| compound | symmetry | system | theory | remark | result |
|---|---|---|---|---|---|
| C-type Y2O3 | - | Ca-F pair (Ca_{Y}–F_{O}), charge 0, on the Y site with 6 O at 2.28 Å, atom: Ca with 5 O at 2.29 to 2.36 Å and 1 F at 2.43 Å, part of the defect | r2SCAN ΔSCF | such values missed their lab check, which had only other elements | Ca 2p core-level binding energy shift relative to substitutional Ca on the Y site in charge state -1 0.49 eV; initial-state term of ΔE_B(Ca 2p) (reference: Ca on the Y site, defect charge -1) 0.47 eV; final-state relaxation contribution to the Ca 2p BE shift (reference: Ca on the Y sublattice at charge -1) 0.02 eV |
| α-Al2O3 | R-3c, No. 167 | Ca-Zr pair (Ca_{Al}–Zr_{Al}), charge 0, atom: Ca with 6 O at 2.06 to 2.36 Å, part of the defect | HSE06 ΔSCF on r2SCAN geometries | such values missed their lab check, which had only other elements | Ca 2p core-level binding energy shift relative to substitutional Ca on the Al site in charge state -1 0.60 eV |